Calculated properties

Task: estimate the r²SCAN + spin-orbit coupling result for TlSnS<sub>3</sub> (space group #2).
Answer: spin splitting of the valence band 0.00 meV, α (VB spin splitting) 0.00 eV Å, conduction-band spin splitting Δ<sub>c</sub> 0.00 meV and conduction band spin splitting parameter α<sub>c</sub> 0.00 eV Å

Q: What does r²SCAN give for Y<sub>8</sub>CAs<sub>3</sub>S<sub>3</sub> (space group #166)?
A: The formation energy is -1.72 eV per atom.

Q: What does r²SCAN+U give for LiNbO3-type FeScO<sub>3</sub> (space group #161)?
A: The mean Bader charge on iron atoms is 1.90 e, the mean Bader charge on scandium atoms is 2.11 e and the mean Bader charge on oxygen atoms is -1.34 e.

Task: estimate the r²SCAN result for Ta<sub>2</sub>GeC (space group #194).
Answer: Ta 5d projected DOS at the Fermi level (states/eV per Ta atom) 0.38, Ge 4s projected DOS at the Fermi level (states/eV per Ge atom) 0.023, Ge 4p projected DOS at the Fermi level (states/eV per Ge atom) 0.24 and C 2p projected DOS at the Fermi level (states/eV per C atom) 0.083

Task: estimate the r²SCAN shifted to the HSE06 gap result for FrCuH<sub>4</sub> (space group #12).
Answer: real part of the refractive index for E ∥ b at 589 nm 1.82, refractive index at 589 nm in a direction 3° from the a axis 1.82 and n(589 nm) nearly ⊥ ab 1.86

Task: estimate the r²SCAN+U result for TiVF6 (space group Fm-3m).
Answer: B/G ratio 2.16, v<sub>l</sub> 7.12 km/s, transverse sound velocity 3.81 km/s, average speed of sound 4.26 km/s, T<sub>Debye</sub> 514 K and minimum lattice thermal conductivity 1.3 W/(m·K)

Q: What does r²SCAN give for CrAgAl<sub>2</sub> (space group #123)?
A: The average Bader volume of Cr is 15.6 Å^3, the average Bader volume of Ag is 20.5 Å^3 and the average Bader volume of Al is 12.1 Å^3.

Q: What does r²SCAN give for IrGe<sub>2</sub> (space group #140)?
A: The ratio of absorption cross-section to particle volume for a small sphere suspended in water at wavelengths of 400 to 700 nm is 14 μm²/μm³ and the ratio of absorption cross-section to particle volume for a small sphere suspended in water at wavelengths of 700 to 1350 nm is 6.3 μm²/μm³.

Task: estimate the r²SCAN result for ZrCu<sub>2</sub> (space group #191).
Answer: bulk elastic modulus 132 GPa

Task: estimate the r²SCAN+U shifted to the HSE06 gap result for K<sub>2</sub>Ni<sub>3</sub>PdF<sub>12</sub> (space group #166).
Answer: long-wavelength limit of the optical refractive index n<sub>∞</sub> 1.68, ε<sub>∞</sub> 2.81, real refractive index (589 nm) 1.87, optical birefringence (λ → ∞) 0.087, optical anisotropy Δn (589 nm) 0.193 and E<sub>onset</sub> (direct absorption, α = 1/μm) 2.06 eV

Q: What does r²SCAN give for Yb2Sn2O7 (space group Fd-3m)?
A: The CBM effective mass is 11.00 mₑ.

Q: What does r²SCAN give for MgAu<sub>6</sub>In (space group #38)?
A: The g(E<sub>F</sub>) is 0.30 per eV per atom.